[DFT (r2SCAN)] amorphous oxide of In and Ga in the atomic ratio 3:1, Ga atom (neighbours O at 1.83, 1.84 and 1.88 Å; nearest metal In at 3.14 Å; 1.79 Å from the defect) with the most spin in its sphere at an O vacancy (charge +1; the missing O was bonded to 2 In and 1 Ga; nearest metals Ga at 1.8 Å, In at 2.1 Å, In at 2.7 Å, In at 2.9 Å and In at 3.7 Å) (remark: a learned potential made the glass; this form is never the stable one in HSE06): net s spin on the atom (in its PAW sphere) = 0.093 electrons, net p spin on the atom (in its PAW sphere) = 0.104 electrons, net d spin on the atom (in its PAW sphere) = 0.006 electrons